Computed values

Within DFT (PBEsol), intermetallic Co4Ni3Cu (P2/m) is found to have a D(E) averaged from about 0.2 eV below to about 0.2 eV above E_F of 1.051 states/eV per atom, a spin polarisation near the Fermi level of -70.88 % and a largest local spin magnetic moment μ_spin of 1.672 μ_B.
titanium vanadium nickel silicide (TiVNiSi3) (Amm2) (using the TiNbNiSi3 cell parameters) was studied in BEEF-vdW, where its D(E) averaged from about 0.2 eV below to about 0.2 eV above E_F equals 0.739 states/eV per atom.
Within DFT-LDA, uranium platinum phosphide (UPtP2) (P4/nmm) is found to have a D(E) averaged from about 0.2 eV below to about 0.2 eV above E_F of 1.315 states/eV per atom, a spin polarisation near the Fermi level of 39.61 % and a largest local spin magnetic moment μ_spin of 0.486 μ_B.
Within DFT (r2SCAN), intermetallic ScZr2In3 (Cmmm) (biaxially strained by -1.2% in the (010) plane) is found to have a D(E) averaged from about 0.2 eV below to about 0.2 eV above E_F of 0.731 states/eV per atom, a ΔE vs. the undeformed cell of 3.294 meV/atom and a mean in-plane stress σ_∥ (positive = tensile) of -1.942 GPa.
Within DFT-LDA, barium hafnium arsenide (BaHfAs2) (P63/mmc) is found to have a D(E) averaged from about 0.2 eV below to about 0.2 eV above E_F of 0.201 states/eV per atom.
intermetallic TiRh4Al5 (P4/mmm) (-2.25% (001) biaxial strain, out-of-plane dimension fixed) was studied in WC, where its D(E) averaged from about 0.2 eV below to about 0.2 eV above E_F equals 0.320 states/eV per atom.
Within DFT-LDA, rock-salt YS is found to have a D(E) averaged from about 0.2 eV below to about 0.2 eV above E_F of 0.441 states/eV per atom and a Fermi velocity averaged over the Fermi surface of 8.947 10⁵ m/s.
Within hybrid DFT (HSE06), intermetallic WOs2Ni (P4/mmm) is found to have a D(E) averaged from about 0.2 eV below to about 0.2 eV above E_F of 0.294 states/eV per atom and a Fermi velocity averaged over the Fermi surface of 8.588 10⁵ m/s.
Within WC, intermetallic Fe3Ir (P4/mmm) (biaxially strained by +2.4% in the (001) plane) is found to have a D(E) averaged from about 0.2 eV below to about 0.2 eV above E_F of 0.821 states/eV per atom, a Fermi velocity averaged over the Fermi surface of 3.033 10⁵ m/s, a spin polarisation near the Fermi level of -5.33 % and a largest local spin magnetic moment μ_spin of 2.720 μ_B.
Nb2TaV2Al (C2/m) (+4.5% shear strain between [001] and [010]) was studied in AM05, where its D(E) averaged from about 0.2 eV below to about 0.2 eV above E_F equals 0.980 states/eV per atom.
Within BEEF-vdW, RuPd3Ni2Si3 (Amm2) is found to have a D(E) averaged from about 0.2 eV below to about 0.2 eV above E_F of 0.509 states/eV per atom.
Within DFT (r2SCAN), intermetallic ZrFeRu4 (F-43m) (using the ZrFeCo4 cell parameters) is found to have a D(E) averaged from about 0.2 eV below to about 0.2 eV above E_F of 0.782 states/eV per atom, a spin polarisation near the Fermi level of -17.60 % and a largest local spin magnetic moment μ_spin of 3.163 μ_B.
tantalum phosphide (Ta4P5) (I4/m) was studied in vdW-DF-cx, where its D(E) averaged from about 0.2 eV below to about 0.2 eV above E_F equals 0.478 states/eV per atom.
Si4CN3 (Cmmm) was studied in hybrid DFT (HSE06), where its D(E) averaged from about 0.2 eV below to about 0.2 eV above E_F equals 0.208 states/eV per atom.
Within MN12-L, intermetallic Ta2Ir (I4/mmm) (under uniaxial strain of +2% in the [001] direction, other dimensions fixed) is found to have a D(E) averaged from about 0.2 eV below to about 0.2 eV above E_F of 0.922 states/eV per atom and a Fermi velocity averaged over the Fermi surface of 3.917 10⁵ m/s.
iron scandium silicide (FeSc2Si2) (Immm) was studied in hybrid DFT (HSE06), where its D(E) averaged from about 0.2 eV below to about 0.2 eV above E_F equals 0.209 states/eV per atom.